- Cd₄OS₃ (Pmn2₁, No. 31): hybrid DFT (HSE06) theoretical direct band gap 1.791 eV